First-principles data

Q: What does hybrid DFT (HSE06) give for N on the O site near the interface of SiO₂ on Si₃N₄ (1.4 Å from interface 2 in a-SiO₂, coordinated by 2 Si) (remark: one site in one model; this method missed its lab check)?
A: The vertical trap level ET − EV(a-Si₃N₄) for charge 0 → -1 is 2.46 eV, the E_rel (q: 0 → -1, after the vertical transition) is 1.23 eV, the vertical trap level ET − EV(a-Si₃N₄) for charge -1 → 0 is 0.15 eV, the E_rel (q: -1 → 0, after the vertical transition) is 1.08 eV and the configuration coordinate displacement ΔQ for the 0/-1 transition is 2.3 amu^½ Å.